At the PBEsol level, a LaPd$_{5}$(11$\bar{2}$1) slab (P6/mmm, hexagonal) shows a vacuum work function of 4.44 eV.